ScAsS (Pnma, no. 62) by r²SCAN → 3d-projected electron count per Sc site in the occupied bands 1.7, 4s-projected electron count per As site in the occupied bands 1.7, barycentre of the filled part of the As 4s band referenced to the valence band edge E_v -10.71 eV, 4p-projected electron count per As site in the occupied bands 3.4, barycentre of the filled part of the As 4p band referenced to the valence band edge E_v -3.29 eV, 3p-projected electron count per S site in the occupied bands 4.8